According to r2SCAN, CaB2C4 in Amm2 has a calculated density of 2.30 g/cc, a decomposition energy ΔEd (compound minus competing phases) of -13 meV/atom and a cohesive energy of the solid of 6.74 eV/atom.